First-principles data

With r²SCAN, we obtain for YFe2GeSi (I4mm) (-0.75% biaxial strain in the (001) plane) (remark: doubtful: it relaxed to a cell whose proportions differ from the given one's by over 8%) a calculated band gap of 0.00 eV. Calculations on Ag2ZnTiTe4 (I-4) with HSE06 yield a calculated band gap of 1.24 eV. Calculations on Ag₂ZnSiSSe₃ (Cm, #8) (biaxially strained by -2.4% in the (100) plane) with LDA yield a calculated band gap of 0.51 eV. With HSE06, we obtain for Au₅Ag (Cmmm, #65) (-0.5% [010] uniaxial strain) a calculated band gap of 0.00 eV. Calculations on Zn₄OTeS₂ (P4̄2m, #111) with PBEsol yield a calculated band gap of 0.00 eV. With HSE12, we obtain for Mg₂ZnCd₃Se₃Te₃ (Cm, #8) a calculated band gap of 1.77 eV. When unstrained PdTe (NiAs type, P63/mmc) is measured, the band gap is 0 eV (a metal, no gap). With r²SCAN, we obtain for kotulskite (PdTe) (ε_biax = +1% in the (0001) plane, all other strains zero) a calculated band gap of 0.00 eV. With PBEsol, we obtain for BAl₆N₆As (R3m, #160) a calculated band gap of 0.00 eV. With HSE06, we obtain for FrAu₂CuSe₂ (C2/m, #12) a calculated band gap of 2.12 eV. With HSE06, we obtain for RaPH (R3m, #160) a calculated band gap of 1.75 eV. Calculations on Li3InAl2Se6 (I-4) with HSE06 yield a calculated band gap of 3.37 eV. Calculations on InB3Sb4 (P-4m2) with HSE06 yield a calculated band gap of 0.00 eV.